Computed values

compound	symmetry	system	method	remark	result	experimental value
Mo₄Nb₃Ti₂	P-3m1	-	r2SCAN, from the optical spectrum	-	Drude plasma frequency 5.08 eV	-
ordered BeGeAs₁.₅P₀.₅	C2	-	PBEsol, with the gap widened to HSE06's	-	ε∞ (scissor-corrected to the HSE06 gap) 10.5; static dielectric constant ε0 with a scissor correction to the HSE06 gap 11.7	-
lanthanum diphosphide (LaP₂)	Cc	-	r2SCANh	-	calculated E_gap 1.13 eV	-
CrSc₃O₆	R-3	-	r2SCAN+U	-	volume per atom 11.4 Å³/atom	-
Zn₂IrSc₃ (01-12)	P-3m1	-	r2SCAN	-	surface energy σ 1.54 J m-2	-
SmIrSb	Pnma	(201) surface	r2SCAN+rVV10	-	surface energy σ 1.45 J m-2	-
Mg3SeS2	Cc	-	r2SCAN	-	largest eigenvalue of κ_lat (r2SCAN, phonon BTE, T = 300 K) 14.75 W/mK; r2SCAN isotope effect P = (κ_pure − κ_nat)/κ_nat on the lattice thermal conductivity at 300 K 4.8 %	-
iron tetrapolyvanadate (Fe₂V₄O₁₃)	P2₁/c	-	HSE06, on the structure from r2SCAN+U	-	high-frequency dielectric constant 4.04	-
AgCd2GaTe4	I-42m	-	HSE06+D3	-	volume per atom 31.3 Å³/atom	-
MoCrLaCaO₆ (11-1)	Pc	-	r2SCAN	may be polar	surface energy σ 1.44 J m-2	-
zinc gallate (ZnGa₂O₄)	Fd-3m	temperature: 300	Boltzmann equation in PET-OMat, on a structure that the potential relaxed and DFT didn't	-	orientationally averaged κph at T = 300 K from the BTE with MLIP force constants 18.59 W/mK; largest eigenvalue of the κl tensor at 300 K (MLIP + BTE) 18.59 W/mK; lowest principal lattice thermal conductivity (LTC) at 300 K from a phonon BTE calculation with a machine learning potential (MLP) 18.59 W/mK; ratio of κL along the most conductive direction to that along the least conductive at 300 K (Boltzmann transport, ML interatomic potential) 1.00; direction-averaged LTC in the isotopically pure limit at 300 K (MLP-based phonon BTE) 18.85 W/mK; mean ratio of phonon linewidth to phonon frequency at 300 K from the Boltzmann equation with MLIP force constants 1.70 %	thermal conductivity 22.1 W/(m K) (spinel, single crystal, 298 K)
TiV2C	P4/nmm	-	PBEsol	-	formation energy per atom -0.44 eV atom⁻¹	-
Bi₅Sn₂Na₄ (10-1)	P2/m	-	r2SCAN+rVV10	-	surface energy σ 0.23 J m-2	-
ZnCe₂As₄	P-4m2	-	r2SCAN+rVV10	-	calculated density 6.81 g/cm³; energy above the lowest-energy combination of other phases 5 meV/atom; atomization energy per atom 4.29 eV atom⁻¹; density of states at the Fermi level 0.71 per eV per atom	-
In₂Pd₂Mg	P-3m1	-	r2SCAN, from the optical spectrum	-	Drude plasma frequency 6.54 eV	-
Hf2ZnN	Cmcm	-	r2SCAN	-	bulk modulus 164 GPa	-